Calculated properties

## Au$_{2}$C (space group P6$_{3}$/mmc, #194)
hybrid DFT (HSE06) results
calculated energy band gap: 0.0 eV

## Cu$_{3}$WMo$_{2}$Ti$_{3}$Hf$_{3}$ (space group Imm2, #44)
DFT (r2SCAN) results
calculated energy band gap: 0.0 eV